Simulation summary

formula, space group, system, theory, result
Ca4P2O, I4/mmm, "(101) face, terminated by a half-occupied layer of CaO, with Ca beneath", DFT (r2SCAN), displacement of surface calcium atoms away from the middle of the slab 0.00 Å; displacement of surface oxygen atoms away from the middle of the slab -0.07 Å
hollandite-type AgMn4O8, -, "(310) face, O-terminated, with 2 O beneath", DFT (r2SCAN), displacement of surface oxygen atoms away from the middle of the slab -0.01 Å
CuNb3O8, P21/c, "(001) surface, ending in O over O", DFT (r2SCAN), displacement of surface oxygen atoms away from the middle of the slab 0.09 Å
Ba3Hf2O7, I4/mmm, "(100) face, Ba3Hf2O7-terminated, with Ba3Hf2O7 beneath", DFT (r2SCAN), displacement of surface barium atoms away from the middle of the slab -0.13 Å; displacement of surface hafnium atoms away from the middle of the slab -0.14 Å
AgScCr2O8, I-4m2, "(100) face, O-terminated, with O and AgScCr2O4 beneath", DFT (r2SCAN), displacement of surface oxygen atoms away from the middle of the slab -0.23 Å
Mn2Fe(CN)6, P-31m, "(11-20) surface, ending in N (out of C2N) over half a plane of C, 2 N, 2 C (out of C2N) and Mn2Fe", DFT (r2SCAN), displacement of surface nitrogen atoms away from the middle of the slab 0.15 Å
Sc5NiPd4, P4/mmm, "(110) face, Sc5NiPd4-terminated, with Sc5NiPd4 beneath", DFT (r2SCAN), displacement of surface nickel atoms away from the middle of the slab -0.38 Å; displacement of surface palladium atoms away from the middle of the slab -0.21 Å
AgZnPO4, P2_1/c, "(021) face, ZnO-terminated, with AgO2 beneath", DFT (r2SCAN), displacement of surface zinc atoms away from the middle of the slab -0.41 Å; displacement of surface oxygen atoms away from the middle of the slab -0.02 Å
C16H12CoN6S2, C2/c, "(201) surface, ending in H over S (out of C2HNS), H (out of C2HNS), C (out of CH), C2H, H (out of CHN), half a plane of H2N2, CN (out of CHN), C, H (out of CH), C, H, C2NS (out of C2HNS), Co, C2HN (out of C2HNS) and C", r2SCAN+rVV10, displacement of surface hydrogen atoms away from the middle of the slab -0.06 Å
TiBO3, C2/c, "(10-1) face, O-terminated, with TiBO beneath", r2SCAN+U, displacement of surface oxygen atoms away from the middle of the slab -0.06 Å
Ba5LaO6, C2/m, "(001) surface, ending in half a plane of Ba over 3 O", DFT (r2SCAN), displacement of surface barium atoms away from the middle of the slab -0.12 Å
CaCo2Ga3, Cmcm, "(001) surface, ending in half a plane of Co over CaGa3", DFT (r2SCAN), displacement of surface cobalt atoms away from the middle of the slab -0.32 Å
Nb5Si3, I4/mcm, "(101) face, Nb-terminated, with Si beneath", DFT (r2SCAN), displacement of surface niobium atoms away from the middle of the slab -0.28 Å
rock-salt InTe, -, "(100) face, InTe-terminated, with InTe beneath", r2SCAN+rVV10, displacement of surface indium atoms away from the middle of the slab -0.01 Å; displacement of surface tellurium atoms away from the middle of the slab 0.25 Å
Cs2KFeF6 double perovskite, -, "(110) face, terminated by 2 F, with Cs2KFeF2 beneath", r2SCAN+U, displacement of surface fluorine atoms away from the middle of the slab -0.18 Å
MnNbO4, C2/m, "(001) face, O-terminated, with O and MnO beneath", r2SCAN+U, displacement of surface oxygen atoms away from the middle of the slab -0.03 Å
CaHf2Rh3, P4/mmm, "(101) face, Hf-terminated, with Rh beneath", DFT (r2SCAN), displacement of surface hafnium atoms away from the middle of the slab -0.19 Å
Sr2Ca3Ag2, C2/m, "(001) face, terminated by a half-occupied layer of Ca, with Sr beneath", DFT (r2SCAN), displacement of surface calcium atoms away from the middle of the slab -0.15 Å
Bi3O2S3, I4/mmm, "(116) face, Bi2S-terminated, with Bi beneath", r2SCAN+rVV10, displacement of surface sulfur atoms away from the middle of the slab -0.04 Å
SrZrF6, Cmme, "(201) face, terminated by 2 F, with 2 F and 2 F beneath", DFT (r2SCAN), displacement of surface fluorine atoms away from the middle of the slab -0.02 Å
Sr2GeN2, Cmce, "(010) surface, ending in Sr over N", DFT (r2SCAN), displacement of surface strontium atoms away from the middle of the slab -0.07 Å
BaLaCuS3, Pnma, "(101) face, Cu-terminated, with S and S beneath", DFT (r2SCAN), displacement of surface copper atoms away from the middle of the slab -0.43 Å
YO(OH), P21/m, "(10-1) surface, ending in H over O", DFT (r2SCAN), displacement of surface hydrogen atoms away from the middle of the slab 0.09 Å
TiSnO4, Cmmm, "(100) surface, ending in O over TiSnO2", DFT (r2SCAN), displacement of surface oxygen atoms away from the middle of the slab 0.07 Å
Mg8Pd, I4/mmm, "(110) face, terminated by 2 Mg, with Mg beneath", DFT (r2SCAN), displacement of surface magnesium atoms away from the middle of the slab 0.20 Å
KAs4O6(N3), P6/mmm, "(10-10) surface, ending in half a plane of O over 2 As", DFT (r2SCAN), displacement of surface oxygen atoms away from the middle of the slab -0.47 Å
beta-CuB4O7, -, "(100) face, O-terminated, with B beneath", DFT (r2SCAN), displacement of surface oxygen atoms away from the middle of the slab 0.07 Å
YCuAgIn, F-43m, "(110) face, YCuAgIn-terminated, with YCuAgIn beneath", DFT (r2SCAN), displacement of surface yttrium atoms away from the middle of the slab 0.05 Å; displacement of surface copper atoms away from the middle of the slab -0.18 Å; displacement of surface silver atoms away from the middle of the slab 0.21 Å; displacement of surface indium atoms away from the middle of the slab -0.04 Å
ZrAuIn, F-43m, "(100) surface, ending in half a plane of Au over ZrIn", DFT (r2SCAN), displacement of surface gold atoms away from the middle of the slab -0.32 Å
Sc2Zn3, Cmcm, "(021) face, ScZn-terminated, with Zn beneath", DFT (r2SCAN), displacement of surface scandium atoms away from the middle of the slab -0.29 Å; displacement of surface zinc atoms away from the middle of the slab -0.15 Å
BaPt2P, I4_1/amd, "(116) face, terminated by a half-occupied layer of Pt, with BaPtP beneath", r2SCAN+rVV10, displacement of surface platinum atoms away from the middle of the slab -0.18 Å
CaNi2P2, I4/mmm, "(001) face, terminated by a half-occupied layer of Ca, with P beneath", DFT (r2SCAN), displacement of surface calcium atoms away from the middle of the slab -0.11 Å